1. InGaZnO₄ (amorphous, low density, 4.75 g/cm³), Zn atom (neighbours O at 1.89, 1.94, 1.96 and 2.07 Å; nearest metal In at 3.05 Å; 4.71 Å from the defect) at an O vacancy (charge +1; the missing O was bonded to 2 In and 1 Ga; nearest metals Ga at 1.8 Å, In at 2.1 Å, Zn at 3.3 Å, In at 3.5 Å and In at 3.7 Å): HSE06 on r²SCAN geometries (remark: a learned potential made the glass; this form is never the stable one in HSE06) integrated s spin density within the atom's PAW sphere 0.002 electrons, p spin population ρp inside the atom's PAW sphere 0.002 electrons, local d spin magnetization in the PAW sphere 0.001 electrons